Calculated properties

monoclinic Cd$_2$MgS$_5$Zn$_2$ (Cm) by DFT-PBEsol → electron band mass 0.17 mₑ
tetragonal Br$_2$Cl$_4$Rb$_2$Zr (I4/m) by DFT-PBEsol (remark: doubtful) → electron band mass 1.84 mₑ